formula; symmetry; case; theory; remark; vertical photoionisation energy for hole release from charge state +1 [eV]
monoclinic HfO2; P2_1/c; defect pair of an interstitial H atom and a Sr dopant on a Hf site, N↑ − N↓ equivalent to 0 μB at q = +1 and 1 μB at q = 0; HISS; "one charge is never the lowest (negative U); the host also self-traps holes; such values missed their lab check"; 6.27